At the rev-vdW-DF2 level, the band of the antisymmetric N-H stretch of weakly hydrogen-bonded NH2 bonded to Si (3 modes per cell) at the reacting site before the step N-H* + Si(nPr)Cl3 → N-Si(nPr)Cl2* + HCl on β-Si3N4(0001) surface terminated with 6.0 NH2 and 6.0 NH per nm² (cell covering 1.5 square nanometres) (remark: such values missed their lab check in r2SCAN+rVV10) shows a harmonic wavenumber (intensity-weighted mean) of 3491 cm-1.
At the HSE06 at r2SCAN's lattice level, a complex of interstitial O and a C dopant on a Si site in quartz (SiO2) [P3221] (charge 0, C1 symmetry, local vibrational mode: the 3rd highest of 5, mainly a stretch of O-O, in a phonon gap) (remark: its lab check passed, but had no case like this) shows a harmonic wavenumber of 1039 cm-1.
At the RPBE at r2SCAN's lattice level, a complex of the H interstitial and a substitutional Au impurity in diamond cubic Si [Fd-3m] (charge 0, Cs symmetry, local vibrational mode: the highest of 2, mainly a stretch of Au-H) (remark: the ground state's spin is unsure) shows a harmonic wavenumber (64-site cell, one k-point) of 1481 cm-1.
According to rev-vdW-DF2, the band of the Al-O stretch of OH bonded to two Al and Hf (mixed with the skeletal bend at Al bonded to six O; the higher in wavenumber of 2 such; one mode per cell) at the reacting site after the step O-H* + O-HfCl3* → (O)2HfCl2* + HCl (earlier: HfCl4 binds at O-H and loses Cl as HCl) on hydroxylated α-Al2O3(0001) with a bridging OH density of 15.3 nm⁻² (cell covering 1.4 square nanometres) (remark: such values missed their lab check in r2SCAN+rVV10; the product may have lower forms; less sure, as it couples to atoms that were held) has a harmonic wavenumber of 678 cm-1.